DFT results

- NaBaCdSb (F4̄3m): PBEsol lowest q = 0 optical phonon frequency ν_opt (minus sign if imaginary) 60.26 cm⁻¹, ne − no 0.000
- AlInCl₆ (C2/c): MACE-MPA-0+D3(BJ) (machine-learned potential) lowest q = 0 optical phonon frequency ν_opt (minus sign if imaginary) 51.09 cm⁻¹